Calculated properties

r2SCAN gives LiHF2 [R-3m] an electronic contribution to the dielectric constant from r2SCAN of 1.89.
r2SCAN gives orthorhombic lead indium niobate (Pb2InNbO6) [Imm2, #44] an electronic contribution to the dielectric constant from r2SCAN of 5.32.
r2SCAN predicts that LiIrS2 [Fd-3m] has an electronic contribution to the dielectric constant from r2SCAN of 9.47.
r2SCAN gives orthorhombic CsCu2Br3 [Cmcm, #63] an electronic contribution to the dielectric constant from r2SCAN of 3.67.
r2SCAN gives NaSbBr3F [P-1] an electronic contribution to the dielectric constant from r2SCAN of 3.70.
r2SCAN gives tetragonal BeGeP2 [I-42d, #122] an electronic contribution to the dielectric constant from r2SCAN of 9.57.
r2SCAN predicts that rhombohedral Pb2BeO3 [R32, #155] has an electronic contribution to the dielectric constant from r2SCAN of 3.88.
r2SCAN predicts that orthorhombic cesium tetrathiomolybdate (Cs2MoS4) [Pnma, #62] has an electronic contribution to the dielectric constant from r2SCAN of 4.01.
r2SCAN gives KZnAsO4 [Cc] an electronic contribution to the dielectric constant from r2SCAN of 2.77.
r2SCAN gives Li2BiSbO6 [C2] an electronic contribution to the dielectric constant from r2SCAN of 3.74.
r2SCAN gives hexagonal germanium monotelluride (GeTe) [P63mc, #186] an electronic contribution to the dielectric constant from r2SCAN of 7.77. In experiments on GeTe (R3m), the electronic permittivity is 37 (crystalline, degenerate p-type).
r2SCAN predicts that Li2CeBr2Cl4 [C2/m] has an electronic contribution to the dielectric constant from r2SCAN of 4.08.
r2SCAN predicts that hexagonal TlScS2 [P63/mmc, #194] has an electronic contribution to the dielectric constant from r2SCAN of 8.03.
r2SCAN predicts that hexagonal Li2TiH6 [P-62m, #189] has an electronic contribution to the dielectric constant from r2SCAN of 5.83.
r2SCAN predicts that thiogallate-type Hg2SnSe4 has an electronic contribution to the dielectric constant from r2SCAN of 8.95.
r2SCAN gives orthorhombic Cs2SnS3 [Cmcm, #63] an electronic contribution to the dielectric constant from r2SCAN of 4.04.
r2SCAN predicts that perovskite MgGeO3 [Pnma] has an electronic contribution to the dielectric constant from r2SCAN of 3.71.
r2SCAN predicts that BaNH [Pnma] has an electronic contribution to the dielectric constant from r2SCAN of 4.58.
r2SCAN gives orthorhombic MgGa2SiN4 [Pmn21, #31] an electronic contribution to the dielectric constant from r2SCAN of 4.70.
r2SCAN gives tetragonal LuPaO4 [I41/amd, #141] an electronic contribution to the dielectric constant from r2SCAN of 5.09.
r2SCAN gives orthorhombic RuAsP [Pmn21, #31] an electronic contribution to the dielectric constant from r2SCAN of 18.57.
r2SCAN gives rhombohedral TlSr2SbO6 [R-3, #148] an electronic contribution to the dielectric constant from r2SCAN of 4.61.
r2SCAN predicts that rhombohedral lutetium(III) bromide (LuBr3) [R-3, #148] has an electronic contribution to the dielectric constant from r2SCAN of 3.47.
r2SCAN predicts that K2BaSnS4 [Cm] has an electronic contribution to the dielectric constant from r2SCAN of 4.33.